Simulation summary

- gaseous ScEt2(OH)⁺, doublet, cation of: diethyl(hydroxo)scandium: ωB97X-D3(BJ) highest Hirshfeld spin population on one ethyl ligand 0.86, Hirshfeld spin population of the OH ligand 0.01